Calculated properties

Compound; Symmetry; Method; Remark; Hole effective mass m_h* harmonically averaged over directions [m_0]
P2S3; P-1; LDA; -; 1.077
Mg2SiGeSe6; R3; r²SCAN+D3(BJ); -; 0.521
MgZnSe2; R3m; vdW-DF3-opt1; -; 0.303
Ca2Pb3O8; C2/m; r²SCAN; doubtful; 3.848
Be2CdZnSe4; P3m1; r²SCAN+D3(BJ)-ATM; -; 0.472
MgBeGe2P4; I-4; LDA; -; 0.278
BaSbO3; C2/m; HLE17; doubtful; 0.731
MgAg2GeS4; I-4; SG4; doubtful; 0.675